{"compound": "chromium monogermanide", "space_group": "P2_13", "method": "r2SCAN+DMFT at 600 K with a fixed double counting, paramagnetic", "paramagnetic DMFT band gap [eV]": 0.0, "DMFT instantaneous local magnetic moment [μB]": 2.52, "long-time μ_loc (DMFT) [μB]": 1.48}
{"compound": "PrMnRhSi2", "space_group": "I-4m2", "method": "r2SCAN", "remark": "4f moments left out", "magnetization M [μ_B/atom]": 0.0}
{"compound": "Nb3Al2(221)", "space_group": "P4/mbm", "method": "r2SCAN", "remark": "perhaps lowered by a distortion", "γ_surf [J m-2]": 2.5}
{"compound": "Sr9Ag2Cd4O14", "space_group": "C2/m", "method": "DD-r2SCANH with spin-orbit coupling", "DD-r2SCANH minimum direct gap minus fundamental gap [eV]": 0.10}
{"compound": "Li2SrP2", "space_group": "I4/mmm", "method": "LAK", "ΔEf [eV atom⁻¹]": -0.9}
{"compound": "Tl2ThTe3", "space_group": "C2/m", "method": "HSE06", "computed min. direct gap [eV]": 2.18}
{"compound": "dolomite-type SrSn(BO3)2", "space_group": "R-3", "method": "r2SCAN", "computed band-gap energy [eV]": 4.6}
{"compound": "kesterite-type copper zinc silicon selenide", "method": "r2SCAN+rVV10", "ΔEf [eV atom⁻¹]": -0.5}
{"compound": "Hf2NbAl(041)", "space_group": "Cmcm", "method": "r2SCAN", "WF [eV]": 3.9}
{"compound": "Y2CuGe4O12", "space_group": "P-1", "method": "HSE06", "average volume per atom [Å^3/atom]": 13}
{"compound": "Mn2ZnN", "space_group": "Cmcm", "system": "double counting: fixed, bands: r2scan, kelvin: 600", "method": "r2SCAN+DMFT at 600 K with no U on the anions and a fixed double counting, paramagnetic", "paramagnetic DMFT band gap [eV]": 0.0, "largest long-lived local moment along one axis in paramagnetic DMFT [μB]": 2.26, "largest single-axis instantaneous local moment from dynamical mean-field theory [μB]": 2.83}
{"compound": "Ba2OTe", "space_group": "P4/nmm", "method": "HSE06", "computed min. direct gap [eV]": 1.61, "lab value": "optical gap = 3.0 eV (approximate value)"}